Calculated properties

MACE-MPA-0 (machine-learned potential) predicts that rocksalt bismuth monoselenide (remark: doubtful: it includes the strain energy of another functional's geometry) has an E_f of -0.2 eV/atom. Experiment gives BiSe (P-3m1) a formation enthalpy of -46.1 kJ/mol (298.15 K). MACE-MPA-0 (machine-learned potential) predicts that Ta₂IrCo₅ (No. 38) has a lowest zone-center optical phonon frequency (negative if imaginary) of 84.30 cm-1. GGA-PBEsol predicts that CdZnSeTe (P3m1) (remark: without LO-TO splitting) has an ω_max(Γ) of 206 cm-1. PBE+D3(BJ) gives In3GaTeSe3 (Pm) (-1.5% biaxial strain in the (001) plane) a cell volume per atom of 29 Å3/atom. WC gives TaNbTi₂Si₄ (No. 47) (pressurized to 2.5 GPa) a DOS within ~0.2 eV of EF of 0.543 states/eV per atom. PBE+D3(BJ) gives AlB₃As₄ (No. 44) a D_calc of 3.925 g/cm^3, an average nearest-neighbour interatomic distance of 2.013 Å, a cell length a of 3.519 Å, a cell parameter along the b axis of 13.78 Å, a lattice constant c of 6.265 Å and a d_avg (As site to first-shell neighbours) of 2.016 Å. GGA-PBEsol gives a free-standing 2D crystal of ZrSnSe₄ an average nearest-neighbour interatomic distance of 2.681 Å, a geometric thickness (center to center of the outermost atoms) of 3.195 Å, a cell length a of 3.718 Å, a cell parameter along the b axis of 6.664 Å and an average distance from the Zr site to its 6 nearest neighbors of 2.686 Å. GGA-PBEsol gives fluorite-type AuGa₂ (lattice fixed to that of AuAl₂) a DOS within ~0.2 eV of EF of 0.279 states/eV per atom and a mean Fermi velocity ⟨vF⟩ of 11.58 10⁵ m/s. SCAN gives Co₂TiAl₄ (No. 8) (under uniaxial strain of -0.75% in the [001] direction) a DOS within ~0.2 eV of EF of 0.541 states/eV per atom. HSEsol predicts that a free-standing 2D crystal of SnSSe has a calculated direct band gap of 2.137 eV. PBE+D3(BJ) gives AlBP₂ (No. 164) a D_calc of 2.911 g/cm^3, an average nearest-neighbour interatomic distance of 2.105 Å, a cell length a of 3.258 Å, a lattice constant c of 12.38 Å and an average distance from the P site to its 3 nearest neighbors of 2.178 Å. GGA-PBEsol predicts that GeSi₂N₄ (No. 9) (under biaxial strain of -1.5% in the (001) plane) has an effective mass of electrons of 0.69 m0. PET-OMat-S (machine-learned potential) predicts that Fe4CoPd5 (P4/mmm) has a K0 of 141 GPa. GGA-PBE gives Sr2RuNbO6 (I4/m) an E_f of -2.4 eV/atom. GGA-PBE gives SrZrGe2Si2 (Imm2) (remark: doubtful) a lattice constant c of 17.26 Å. GW (G0W0 from PBE) predicts that ordered In₀.₅Al₀.₅N (No. 156) (under biaxial strain of +1.5% in the (0001) plane) has a calculated direct band gap of 1.537 eV. Measurements on In0.5Al0.5N (alloy, wurtzite, P63mc) find an optical gap of 2.56 eV (film, sputtered on sapphire, degenerate n-type 10^20-10^21 cm-3, Burstein-Moss shifted). HSE06@PBE predicts that Ba₂LaNbO₆ (No. 12) (+3% strain along the [001] axis, no transverse cell relaxation) has a calculated band gap of 4.9 eV. GGA-PBEsol gives MoPt2-type VNi₂ (under biaxial strain of -1.5% in the (010) plane) a DOS within ~0.2 eV of EF of 0.829 states/eV per atom, a mean Fermi velocity ⟨vF⟩ of 3.678 10⁵ m/s, an E_strain of 3.631 meV per atom and a mean in-plane normal stress in the tension-positive convention of -3.594 GPa. LDA gives ordered Sn₀.₅Si₀.₅O₂ (No. 14) (under uniaxial strain of +2% in the [100] direction) a harmonic mean of the directional hole effective masses of 1.467 m0, an E_strain of 2.856 meV per atom and a uniaxial stress σ (positive in tension) of 4.672 GPa. GGA-PBE predicts that HfW₄C₅ (No. 187) has a DOS within ~0.2 eV of EF of 0.358 states/eV per atom. RPBE gives ordered AlAs₀.₅Sb₀.₅ (No. 46) an effective mass of electrons of 0.15 m0. GGA-PBEsol gives Mg₂Co₃Ni₃C₂ (No. 115) a DOS within ~0.2 eV of EF of 0.551 states/eV per atom. GGA-PBEsol predicts that Nb₅P₆ (No. 193) has a cell volume per atom of 16 Å3/atom. LDA gives Cu2ZnGeTe4 (I-42m) (+1.6% biaxial strain in the (001) plane) a cell length a of 6.008 Å, a lattice constant c of 11.49 Å, a D_calc of 6.211 g/cm^3, an average nearest-neighbour interatomic distance of 2.535 Å, a minimum distance from Cu to its nearest neighbors of 2.505 Å and a longest Cu–X distance (X = first-shell neighbor) of 2.505 Å. In experiments on unstrained Cu2ZnGeTe4 (I-42m), a = 5.999 Å (reported as stannite, Cu/Zn disorder likely, X-ray diffraction). In experiments on unstrained Cu2ZnGeTe4 (stannite, I-42m), the density is 6.067 g/cm³ (300 K, X-ray).